* Ni5CuAl6 (Immm): BEEF-vdW formation energy per atom -0.4 eV atom⁻¹
* Zr3Ta3SiAs2 (P-62m): rSCAN (remark: doubtful: it includes the strain energy of another functional's geometry) formation energy per atom -0.8 eV atom⁻¹
* Fe2MnGe (Fm-3m): r2SCAN meta-GGA (remark: doubtful) formation energy per atom 0.1 eV atom⁻¹
* Al2La2Se (R-3m): mBEEF formation energy per atom -1.2 eV atom⁻¹
* CdAuAgSiS4 (I-4): PET-OMat-S (machine-learned potential) formation energy per atom -0.4 eV atom⁻¹
* Zr2Se (P-3m1): SCAN (remark: doubtful: it includes the strain energy of another functional's geometry) formation energy per atom -1.0 eV atom⁻¹
* Au2Nb3Ti3 (R32): rev-vdW-DF2 (remark: doubtful: it includes the strain energy of another functional's geometry) formation energy per atom -0.3 eV atom⁻¹
* RhCu3 (P6_3/mmc): DFT (PBEsol) formation energy per atom 0.1 eV atom⁻¹
* SnBaN2 (P4/nmm): r2SCAN meta-GGA formation energy per atom -0.4 eV atom⁻¹
* CuLi5O4 (C2/m): r2SCAN meta-GGA formation energy per atom -1.7 eV atom⁻¹
* ScLuRb2S4 (P-3m1): DFT (PBEsol) formation energy per atom -1.8 eV atom⁻¹
* Al3GaAsP3 (P3m1): SCAN+rVV10 formation energy per atom -0.6 eV atom⁻¹
* C2GeSi7 (Imm2): vdW-DF-cx (remark: doubtful: it includes the strain energy of another functional's geometry) formation energy per atom 0.3 eV atom⁻¹
* W3HfSe7Te (P3m1): vdW-DF-cx formation energy per atom -0.6 eV atom⁻¹
* NiCaBN (P4/nmm): DFT-LDA formation energy per atom -1.1 eV atom⁻¹
* CuAgAu (I4mm): DFT-LDA (remark: doubtful: it includes the strain energy of another functional's geometry) formation energy per atom 0.0 eV atom⁻¹